Computed values

Q: What does r2SCAN give for Mg2LaP2 (10-13) (No. 164)?
A: The WF is 3.1 eV.

Task: estimate the r2SCAN result for RuNd6O12 (No. 148) (remark: 4f levels left out).
Answer: calculated VBM–CBM gap 0.1 eV

Q: What does r2SCAN+rVV10 give for matlockite (PbClF)?
A: The ρ_calc is 7.24 g/cm³, the decomposition energy ΔE_d (compound minus competing phases) is -47 meV per atom and the cohesive energy E_c is 3.86 eV atom⁻¹.
In the lab, it shows a density of 7.05 g/cm³ (matlockite).

Q: What does r2SCAN give for Ti3MnCu2Se8 (No. 166)?
A: The volume per atom is 21 Å³/atom.

Q: What does Boltzmann equation in r2SCAN give for chalcopyrite CuBSe2?
A: The wave-like tunneling fraction of the lattice thermal conductivity at room temperature from the Boltzmann transport equation with r2SCAN is 2.64 %, the ratio of κ_L in the most conductive direction to that in the least conductive at room temperature (Boltzmann transport, r²SCAN) is 1.15, the lattice thermal conductivity along the least conductive direction at room temperature (BTE, r2SCAN) is 6.92 W m⁻¹ K⁻¹, the mean ratio of phonon line width to phonon frequency at room temperature (DFT-BTE, r2SCAN) is 1.38 % and the average κ_L (r2SCAN, 300 K) is 7.26 W m⁻¹ K⁻¹.

Q: What does r2SCAN+rVV10 give for the (010) surface of CaNiIn4 (Cmcm) (no spin)?
A: The WF is 4.1 eV.

Q: What does r2SCAN give for Fe2AlB2 (Cmmm)?
A: The ρ_calc is 5.88 g/cm³, the decomposition energy ΔE_d (compound minus competing phases) is 5 meV per atom, the cohesive energy E_c is 5.37 eV atom⁻¹ and the electronic DOS g(E_F) is 0.13 per eV per atom.

Task: estimate the r2SCAN+rVV10 result for PtSi3P2 (No. 1).
Answer: formation energy -0.5 eV atom⁻¹